Computed values

pair of cubic L1_2 Al3Sc(111) leads joined through 8.1 × 10¹⁴ atoms cm⁻² of sulfur, layers listed bottom to top, parallel close-packed rows, the two electrodes aligned
functional: r²SCAN
remark: an idealized interface
mean Bader charge of the interlayer's S atoms: -1.63 e
shortest sulfur-aluminum distance: 2.33 Å
shortest sulfur-scandium distance: 2.54 Å

face-centred cubic Cu(111) / S / face-centred cubic Cu(111) stack with S at 7.5 × 10¹⁴ cm⁻², layers listed bottom-up, with close-packed rows aligned and the two leads in twin orientation
functional: r²SCAN
remark: an idealized interface; a lower structure may exist
mean Bader charge of the interlayer's S atoms: -0.77 e
shortest sulfur-copper distance: 2.29 Å

face-centred cubic Ir(111) / S / face-centred cubic Ir(111) stack with S at 3.5 × 10¹⁴ cm⁻², layers listed bottom-up, with close-packed rows aligned and the two leads in twin orientation
functional: r²SCAN
remark: an idealized interface
mean Bader charge of the interlayer's S atoms: -0.24 e
shortest sulfur-iridium distance: 2.29 Å

the bcc W(110) / 12.3 S atoms per nm² / bcc W(110) junction, listed from the bottom up, close-packed rows parallel
functional: r²SCAN
remark: an idealized interface
mean Bader charge of the interlayer's S atoms: -0.83 e
shortest sulfur-tungsten distance: 2.38 Å

the CsCl-type RuAl(110) / 7.9 S atoms per nm² / CsCl-type RuAl(110) junction, listed from the bottom up, close-packed rows parallel
functional: r²SCAN
remark: an idealized interface
mean Bader charge of the interlayer's S atoms: -0.80 e
shortest sulfur-aluminum distance: 2.28 Å
shortest sulfur-ruthenium distance: 2.19 Å